DFT results

| Compound | Symmetry | System | Functional | Result |
|---|---|---|---|---|
| monoclinic SrZn$_2$Bi$_2$ | C2/m | - | PBEsol | volume 28.4 Å³/atom |
| Sn2PbGeSe2Te2 | Pm | - | LDA | volume 27.2 Å³/atom |
| zincblende aluminum phosphide | F$\bar{4}$3m | [110] axis strained uniaxially by +2% | PBEsol | volume 20.7 Å³/atom |
| orthorhombic Mo$_2$Pt$_3$Ag$_3$ | Amm2 | - | MACE-MPA-0 (machine-learned potential) | lowest optical phonon at the zone centre (negative if imaginary) 46.79 cm⁻¹ |
| W2Nb3C5 | P-6m2 | - | PBEsol | elastic constant C33 818.1 GPa; elastic constant C44 135.5 GPa; Poisson's ratio (Hill average) 0.275; longitudinal speed of sound in a polycrystal 7.229 km/s; transverse speed of sound in a polycrystal 4.030 km/s; elastic Debye temperature 603.0 K |
| rhombohedral ThOsH$_6$ | R$\bar{3}$m | - | HSE06 | theoretical smallest direct gap 3.689 eV |
| tetragonal InGa$_2$AlSb$_4$ | P$\bar{4}$2m | biaxial ε$_∥$ = +2%, (001) plane | optB88-vdW | energy relative to the unstrained cell 4.979 meV/atom; mean in-plane stress, positive in tension 1.243 GPa |
| ScRhPt2 | P4/mmm, No. 123 | lattice fixed to that of ScRhAu2 | r2SCAN | resistivity from phonons at 300 K (in the basal plane) 17.32 μΩ cm; resistivity from phonons at 300 K (along c) 19.38 μΩ cm; electron-phonon coupling constant λ 0.464; electrons' mean free path at 300 K 5.297 nm |